[r²SCAN+rVV10] amorphous Zr2Al2O7, reaction Zr-O + NH3 → Zr-NH2 + H-O of one molecule with one Zr-O bond, at one 2.17 Å bond picked as typical, with the attacked Zr bonded to 7 O, and the leaving O to 1 Al and 2 Zr at angles of 97° and 107° to the bond, with the molecule beside it, before it reacts (remark: a learned potential made the glass; other bonds change too): net Bader charge of the zirconium atom under attack = 2.66 e, Bader charge q(O) of the leaving atom = -1.41 e, Bader charge of the nitrogen from the molecule = -1.28 e, transferred-H Bader charge = 0.43 e
[r²SCAN+rVV10] a-ZrO2, reaction Zr-O + H2S → Zr-SH + H-O of one molecule with one Zr-O bond, bare site, one typical 2.18 Å bond, target Zr with 7 O neighbors, leaving O with 3 Zr neighbors, angles to the bond 102° and 103° (remark: a learned potential made the glass): net Bader charge of the zirconium atom under attack = 2.66 e, Bader charge q(O) of the leaving atom = -1.29 e